F2 O1 Sb4 Sr8 [I4/mmm] by r²SCAN+rVV10 (remark: has imaginary modes; without LO-TO splitting) => highest-frequency Γ mode without LO–TO splitting 323 1/cm